Calculated properties

## low-cristobalite SiO₂(101) (single-silanol coverage: 4.9 nm⁻²), band of the bend of OH bonded to Si (mixed with the bend of OH bonded to Ga; the lower in wavenumber of 2 such; 2 modes per cell) at the reacting site before the step Ga-O-H* + HfCl4 → Ga-O-HfCl3* + HCl (earlier: GaMe3 binds at O-H and loses Me as CH4, then H2O replaces the grafted group's Me with OH, releasing CH4 (twice)), supercell cross-section 1.6 nm²
r2SCAN+rVV10 results
remark: not checked against measurements
absolute IR intensity A per cell (E-field perpendicular to the surface): 55 km/mol